Calculated properties

[DFT (r2SCAN)] tetragonal NaAlSi3O8 (P-4) (remark: without LO-TO splitting): highest-frequency Γ mode without LO–TO splitting = 1133 cm^-1
[r²SCAN+rVV10] Rb2ZrS4 (Pbca) (remark: without LO-TO splitting): highest-frequency Γ mode without LO–TO splitting = 494 cm^-1